Simulation summary

Crystal  System  Theory  Remark  Harmonic normal-mode frequency [cm-1]
amorphous SiO2 with 4.1 OH/nm²  band of the Mo-O stretch of O bonded to Mo (one mode per cell) at the reacting site before the step O-H* + O-MoOCl3* → (O)2MoOCl2* + HCl (earlier: MoOCl4 binds at O-H and loses Cl as HCl), 1.5 nm² cell  rev-vdW-DF2  such values missed their lab check in r2SCAN+rVV10; one small patch, and a learned potential made the glass  1014